RPBE//rev-vdW-DF2 gives the reaction CH2NC* + O* → CHNC* + OH* on Mo(111) (remark: not checked against measurements) an energy of reaction with all species adsorbed separately of 0.00 eV. rev-vdW-DF2 predicts that cyclo[CCCCHCHCH](ads) → CCHCHCHCC(ads) on Ru(10-15) (remark: not checked against measurements) has an energy of reaction with all species adsorbed separately of -1.06 eV.